Simulation summary

formula, symmetry, method, result
Sn2TaNbS4, P-6m2, r²SCAN, mean atoms-in-molecules (AIM) basin volume for Sn 27.4 Å^3; mean atoms-in-molecules (AIM) basin volume for Ta 13.1 Å^3; mean atoms-in-molecules (AIM) basin volume for Nb 13.1 Å^3; mean atoms-in-molecules (AIM) basin volume for S 21.9 Å^3
CaCoRuAs2, I-4m2, r²SCAN, Drude plasma energy ħΩ_p 3.78 eV; Fermi velocity vF (rms) 4.86 ×10⁵ m/s; bulk resistivity × electron mean free path 17.4 ×10⁻¹⁶ Ω m²; lowest Drude plasma frequency 3.74 eV; largest intraband plasma frequency 3.80 eV; resistivity scaling figure of merit ρλ for the best axis 17.1 ×10⁻¹⁶ Ω m²
Na4PdPtH4, P4/mmm, r²SCAN, computed bandgap energy 0.00 eV
Cs2PbCdBr6, Fm-3m, r2SCAN+rVV10, average Cs Bader charge 0.88 e; average Pb Bader charge 1.20 e; average Cd Bader charge 1.09 e; average Br Bader charge -0.67 e